At the r2SCAN level, Sr$_7$Hf(BO$_3$)$_6$ (R-3) (at a temperature of 300 K) shows a lattice component of thermal conductivity (κ$_l$) of 1.1 W/(m K), an isotopically pure lattice thermal conductivity of 1.1 W/(m K), a lattice thermal conductivity κ$_L$ for 100 nm grains of 0.99 W/(m K), a phonon thermal diffusivity of 0.50 mm²/s, a constant-volume heat capacity of 2.15 MJ/(m³ K) and an anharmonic phonon linewidth as a percentage of phonon frequency (weighted by heat capacity) of 5.2. According to r2SCAN+U, CrTaO4 (I41md) (at 600 K) has a lattice component of thermal conductivity (κ$_l$) of 7.0 W/(m K), an isotopically pure lattice thermal conductivity of 7.0 W/(m K), a lattice thermal conductivity κ$_L$ for 100 nm grains of 4.7 W/(m K), a phonon thermal diffusivity of 2.0 mm²/s, a constant-volume heat capacity of 3.48 MJ/(m³ K) and an anharmonic phonon linewidth as a percentage of phonon frequency (weighted by heat capacity) of 2.9. According to r2SCAN, ordered Sc$_2$Se$_{0.5}$S$_{2.5}$ (C2/m) (at a temperature of 600 K) has an a-axis phonon thermal conductivity κ$_{ph}$ of 2.4 W/(m K), a b-axis lattice thermal conductivity of 4.0 W/(m K) and a lattice part of the thermal conductivity along c of 1.6 W/(m K). At the r2SCAN level, MgZnPtO$_4$ (Imma) (at a temperature of 300 K) shows an a-axis phonon thermal conductivity κ$_{ph}$ of 27 W/(m K), a b-axis lattice thermal conductivity of 49 W/(m K) and a lattice part of the thermal conductivity along c of 29 W/(m K).